{"formula": "extra H atom at the dangling bond of a Si atom bound to three C atoms in the vicinity of the SiO2/4H-SiC(11-20) interface", "case": "distance 0.8 Å from interface 1 into 4H-SiC", "xc": "HISS", "remark": "one site in one model; a lower structure may be missing; the same calculation in HSE06 missed its lab check", "binding energy of H relative to a free H atom (positive if bound), charge state +1 before and after binding [eV]": 2.14, "binding energy of H relative to a free H atom (positive if bound), charge state 0 before and after binding [eV]": 3.95, "binding energy of H relative to the gas-phase atom (Fermi energy at the valence-band maximum of 4H-SiC, positive if favourable) [eV]": 2.14, "H binding energy Eb (free-atom reference, positive if bound, EF at 4H-SiC midgap) [eV]": 3.94, "H binding energy Eb (free-atom reference, positive if bound, EF at the 4H-SiC CBM) [eV]": 3.61}
{"formula": "oxygen vacancy with incorporated hydrogen near the interface between amorphous HfO2 and the amorphous InGaZn4O7 beneath it", "case": "at a depth of 2.7 Å in amorphous InGaZn4O7 from interface 1", "xc": "HISS", "remark": "one site in one model; not checked against measurements", "binding energy of H relative to a free H atom (positive if bound), charge state +1 before and after binding [eV]": 3.44}
{"formula": "extra H atom at the dangling bond of a Si atom bound to three C atoms in the vicinity of the Al2O3/4H-SiC(0001) interface", "case": "distance from interface 1 0.9 Å, within 4H-SiC, (0001) Si-face in contact with Al2O3", "xc": "HSE06 hybrid DFT", "remark": "one site in one model; a lower structure may be missing; this method missed its lab check", "binding energy of H relative to a free H atom (positive if bound), charge state 0 before and after binding [eV]": 3.89, "binding energy of H relative to the gas-phase atom (Fermi energy at the valence-band maximum of 4H-SiC, positive if favourable) [eV]": 2.24, "H binding energy Eb (free-atom reference, positive if bound, EF at 4H-SiC midgap) [eV]": 3.81, "H binding energy Eb (free-atom reference, positive if bound, EF at the 4H-SiC CBM) [eV]": 3.30}
{"formula": "near-interface Al_Ga plus H in an a-HfO2/a-InGa3Zn2O8 stack", "case": "at a depth of 1.1 Å in amorphous InGa3Zn2O8 from interface 1", "xc": "HISS", "remark": "one site in one model; not checked against measurements", "binding energy of H relative to a free H atom (positive if bound), Fermi level at the VBM of amorphous InGa3Zn2O8 [eV]": 6.47, "binding energy Eb referenced to an isolated H atom, positive for a bound state, for the Fermi level at the middle of the amorphous InGa3Zn2O8 band gap [eV]": 4.57, "energy released on binding a free H atom, with the Fermi level at the conduction-band minimum of amorphous InGa3Zn2O8 [eV]": 2.66}
{"formula": "Si dangling bond (backed by three Si) with added H near the interface of HfO2/SiO2 on Si(001) (model 2)", "case": "interface 1 (SiO2 on the upper Si(001) face), 0.8 Å into the Si", "xc": "HISS", "remark": "one site in one model; a lower structure may be missing; the same calculation in HSE06 missed its lab check", "binding energy of H relative to a free H atom (positive if bound), charge state 0 before and after binding [eV]": 3.51, "binding energy relative to an isolated H atom with the Fermi level at the Si valence band maximum (positive = bound) [eV]": 3.36, "binding energy Eb with respect to a free H atom (EF at Si mid-gap, Eb > 0 if bound) [eV]": 3.51, "hydrogen binding energy referenced to the free atom for a Fermi level at the silicon conduction band edge (positive when bound) [eV]": 3.26}
{"formula": "an O vacancy with added H near the interface of amorphous SiO2 on amorphous InGaZnO4", "case": "2.2 Å into the amorphous InGaZnO4 from interface 2", "xc": "r2SCAN meta-GGA", "remark": "one site in one model; the defect moves or rebonds away from this site; an unsure charge correction; a lower structure may be missing; the passivant doesn't stay bonded at the defect; includes a wider rearrangement of the stack; not checked against measurements", "binding energy of H relative to a free H atom (positive if bound), Fermi level at the VBM of amorphous InGaZnO4 [eV]": 5.27, "binding energy Eb referenced to an isolated H atom, positive for a bound state, for the Fermi level at the middle of the amorphous InGaZnO4 band gap [eV]": 4.52, "energy released on binding a free H atom, with the Fermi level at the conduction-band minimum of amorphous InGaZnO4 [eV]": 3.76}
{"formula": "O vacancy with added H near the interface of amorphous HfO2 on monolayer WSe2", "case": "at a depth of 2.0 Å in amorphous HfO2 from interface 1", "xc": "HISS", "remark": "one site in one model; not checked against measurements", "binding energy of H relative to a free H atom (positive if bound), charge state +1 before and after binding [eV]": 3.78}
{"formula": "O dangling bond (backed by one Si) with added H near the interface of SiO2 on Si(001) (model 4)", "case": "at a depth of 3.1 Å in amorphous SiO2 from interface 2", "xc": "HSE06 hybrid DFT", "remark": "one site in one model; a lower structure may be missing; this method missed its lab check", "binding energy relative to an isolated H atom with the Fermi level at the Si valence band maximum (positive = bound) [eV]": 4.55, "binding energy Eb with respect to a free H atom (EF at Si mid-gap, Eb > 0 if bound) [eV]": 3.98, "hydrogen binding energy referenced to the free atom for a Fermi level at the silicon conduction band edge (positive when bound) [eV]": 3.42}
{"formula": "Ga dangling bond (backed by three N) with added H near the interface of SiO2 on the polar faces of GaN", "case": "d = 0.7 Å into GaN, interface 1: Ga-polar GaN(0001)/SiO2", "xc": "r2SCAN meta-GGA", "remark": "one site in one model; a lower structure may be missing; not checked against measurements", "binding energy of H relative to a free H atom (positive if bound), charge state 0 before and after binding [eV]": 3.38, "energy released on binding a free H atom when EF lies at the top of the GaN valence band [eV]": 1.07, "H removal energy referenced to the free atom at EF = (Ec + Ev)/2 of GaN (positive if bound) [eV]": 2.25, "E_bind(H) (isolated-atom reference, exothermic positive, EF = E_CBM of GaN) [eV]": 3.38}
{"formula": "oxygen vacancy with incorporated hydrogen near the interface between amorphous Al2O3 and the amorphous InGa3Zn2O8 beneath it", "case": "at a depth of 5.2 Å in amorphous Al2O3 from interface 1", "xc": "HISS", "remark": "one site in one model; not checked against measurements", "binding energy of H relative to a free H atom (positive if bound), charge state +1 before and after binding [eV]": 4.04}
{"formula": "near-interface Al_In plus H in an a-HfO2/a-In3GaZn2O8 stack", "case": "at a depth of 1.5 Å in amorphous In3GaZn2O8 from interface 1", "xc": "HSE06 hybrid DFT", "remark": "one site in one model; not checked against measurements", "binding energy of H relative to a free H atom (positive if bound), charge state 0 before and after binding [eV]": -0.27}
{"formula": "As dangling bond (backed by one As, one Ga and one In) with added H near the interface of Al2O3 on As-terminated In0.5Ga0.5As(001)", "case": "0.9 Å inside the In0.5Ga0.5As from interface 1, where its top As-terminated (001) surface meets Al2O3", "xc": "r2SCAN meta-GGA", "remark": "one site in one model; a lower structure may be missing; the defect moves or rebonds away from this site; not checked against measurements", "binding energy of H relative to a free H atom (positive if bound), charge state -1 before and after binding [eV]": 1.94}
{"formula": "N dangling bond (backed by two Si) with added H near the interface of SiO2 on Si3N4", "case": "at a depth of 3.7 Å in amorphous Si3N4 from interface 2", "xc": "HISS", "remark": "one site in one model; a lower structure may be missing; not checked against measurements", "binding energy of H relative to a free H atom (positive if bound), charge state 0 before and after binding [eV]": 5.15, "binding energy Eb referenced to an isolated H atom, positive for a bound state, for the Fermi level at the middle of the amorphous Si3N4 band gap [eV]": 4.14, "energy released on binding a free H atom, with the Fermi level at the conduction-band minimum of amorphous Si3N4 [eV]": 1.50}
{"formula": "DB_Ge (Ge2O back-bond configuration) with added H near the HfO2/Ge(001) interface", "case": "d = 0.3 Å into Ge, interface 2: lower Ge(001)/HfO2", "xc": "HISS", "remark": "one site in one model; a lower structure may be missing; not checked against measurements", "binding energy of H relative to a free H atom (positive if bound), charge state 0 before and after binding [eV]": 3.16, "binding energy relative to an isolated H atom with the Fermi level at the Ge valence band maximum (positive = bound) [eV]": 3.16, "binding energy Eb with respect to a free H atom (EF at Ge mid-gap, Eb > 0 if bound) [eV]": 2.97, "hydrogen binding energy referenced to the free atom for a Fermi level at the germanium conduction band edge (positive when bound) [eV]": 2.51}
{"formula": "V_Ga + H near the interface of an amorphous Al2O3 film on amorphous InGaZnO4", "case": "at a depth of 2.2 Å in amorphous InGaZnO4 from interface 1", "xc": "r2SCAN meta-GGA", "remark": "one site in one model; includes a wider rearrangement of the stack; the passivant doesn't stay bonded at the defect; its depth differs with its charge; not checked against measurements", "binding energy of H relative to a free H atom (positive if bound), charge state +2 before and after binding [eV]": 5.06, "binding energy of H relative to a free H atom (positive if bound), charge state +1 before and after binding [eV]": 4.30}
{"formula": "Al on In's site with added H near the interface of amorphous Al2O3 on bixbyite In2O3(001)", "case": "1.1 Å into the bixbyite In2O3 from interface 1", "xc": "HISS", "remark": "one site in one model; not checked against measurements", "binding energy of H relative to a free H atom (positive if bound), charge state +1 before and after binding [eV]": 5.62, "H binding energy Eb (vs. free atom, EF at the bixbyite In2O3 VBM, positive = bound) [eV]": 4.45, "H binding energy Eb (free-atom reference, positive if bound, EF at bixbyite In2O3 midgap) [eV]": 5.11, "hydrogen binding energy referenced to the isolated atom in the n-type limit (Fermi energy at the CBM of bixbyite In2O3, positive if favorable) [eV]": 3.34}